DFT results

- trivalent silicon defect bonded to three oxygen atoms near the SiO2/Si(001) interface in model 3, 3.6 Å into the amorphous SiO2 from interface 2, total charge 0, reaction: Si-H + H′2 → Si-H′ + HH′: r2SCAN+rVV10 (remark: one path at one site in one model; the same calculation in HSE06 missed its lab check) energy of the reaction's starting structure, taking the isolated uncharged passivated site plus H2 in vacuum as zero 0.18 eV, energy of the activated complex (ref. charge-neutral passivated site alone and free H2) 2.53 eV, FS energy vs. lone neutral passivated center and H2(g) -0.09 eV
- first transition state for Si–O bond cleavage in Si(OSiH3)3-OH (SiO2 cluster model) by NH3 in water, 3 further explicit waters, etchant at 1 mol/L, associative path; at this point: Si-N forms: ωB97M-V/SMD//B3LYP-D4 Wiberg bond order between the central Si and the leaving O 0.76, partial charge on the central Si from IAO population analysis 1.90 e, partial charge on the leaving oxygen from intrinsic atomic orbital analysis -0.89 e, forming-bond Si–N Wiberg index 0.15
- gadolinium-doped wurtzite AlN (16.7% of cation sites), (0001) film, +3% biaxial strain, one Al40Gd8N48 SQS: DFT-LDA (remark: not checked against measurements) static k value perpendicular to the c-axis at fixed strain 10.26, static dielectric tensor component ε_33 at fixed strain 12.92
- single Cu atom inserted into the a-Si:H network at 10 at.% H, charge state +1, averaged over the lowest-energy site in each cell: r2SCAN meta-GGA (remark: a learned potential made the glass) total magnetic moment 0 Bohr magnetons
- gas-phase oxidative-addition reaction [Ir(acac)(CO)] + CH3CH2I → [Ir(C2H5)(acac)I(CO)], acac: acetylacetonate: PW6B95-D3(BJ)//ωB97X-D3(BJ) (remark: the same calculation in ωB97M-V missed its lab check on activation energies; backside and radical paths weren't searched) 298 K activation enthalpy for the singlet channel measured from the separated-reactant asymptote -59.6 kJ mol⁻¹
- amorphous SiBCN network in which 8% of the atoms are hydrogen (simulation cell Si28B24N54C8H10), one CO molecule, site: bottleneck of one cell, ring atoms: 3 Si, 4 B, 1 C, 6 N, center to nearest atom of undisturbed glass: 1.56 Å, closest contact: O–H 1.86 Å: rev-vdW-DF2 on r2SCAN+rVV10 geometries (remark: not checked against measurements; the glass is a bond-switching model; for the intact gas, which may also react with the glass) overall permeation barrier along the optimal minimum-energy path (MEP) through the glass, referenced to the isolated gas species 1.83 eV, overall diffusion barrier along the optimal minimum-energy path (MEP) through the glass, referenced to the lowest-energy site 2.26 eV
- the reaction Ir(EtCp)(CO)* → Ir(EtCp)* + CO* on Ir(111): optB88-vdW//rev-vdW-DF2 (remark: the same calculation in rev-vdW-DF2 missed its lab check) forward barrier E_a,fwd, referenced to the adsorbed reactant 0.05 eV
- the aqueous cleavage of the Ge-O bond of GeF3-OGe(OH)3 (a cluster model of GeO2) by H3PO4, 3 further explicit waters, etchant at 1 mol/L, associative path: LC-ωPBE-D3(BJ)/SMD//B3LYP-D4 (remark: this method missed its lab check) ΔG_TS4 relative to the sum of the isolated reactants (Ge-O scission, T = 25 °C) -5.1 kJ mol⁻¹, Gibbs energy ΔG of the post-reactive complex relative to the reactants at infinite separation (25 °C) -49.3 kJ mol⁻¹
- Σ9 (7 7 10)/(-1 -1 14)[1-10] asymmetric tilt grain boundary in bcc W: RPBE (remark: the same calculation in r2SCAN missed its lab check) grain boundary energy 2.571 J m⁻²
- bare Al(111) surface, Cl atom (bonded to Al of the surface) of reacted SiH2Cl2 (split into ClH2Si (on Al) and Cl (on Al)), adsorbate coverage of 0.91 per nm²: PBEsol ΔSCF on r2SCAN+rVV10 geometries (remark: its lab check passed, but had no case like this; other products may be lower) binding energy of the Cl 2p3/2 photoemission line (zero at the Fermi level, calibrated using one measured line) 198.36 eV
- Mo on W's site beside an adatom of H in free-standing monolayer 2H-WS2: HSE06 hybrid DFT (remark: a lower bound, as the guest's own compounds aren't counted; not checked against measurements) E_f(X⁰) under W-rich conditions (μ_Mo from bulk bcc Mo, μ_H from gas-phase H2) 1.48 eV, E_f(X⁰) under S-rich conditions (μ_Mo from bulk bcc Mo, μ_H from gas-phase H2) -1.26 eV
- CH3OH* dissociation to CH3O* + H* on Br/Mo(110) with 6.2 Br atoms/nm², in-plane cell area 1.12 nm²: rev-vdW-DF2 (remark: this method missed its lab check on clean surfaces' barriers) forward barrier E_a,fwd, referenced to the adsorbed reactant 0.43 eV, reverse barrier height, E_b,rev, from products at infinite separation on the surface 1.77 eV, transition-state destabilisation relative to the clean surface, both energies referenced to the gas (positive = less stable) 0.21 eV